{"formula": "chalcopyrite CuBSe2", "sg": "I-42d, #122", "case": "Co at the Cu position", "xc": "HSE", "transition level above valence band (+1/0) [eV]": 0.54, "transition level below conduction band (+1/0) [eV]": 1.86}
{"formula": "intermetallic RuRh2IrGa4", "sg": "R-3m, #166", "case": "193Ir Mössbauer parameters", "xc": "r²SCAN", "quadrupole splitting (Ir) [mm/s]": 0.40, "field gradient Vzz (Ir) [×10²¹ V/m²]": 2.62, "field gradient's asymmetry (Ir)": 0.00}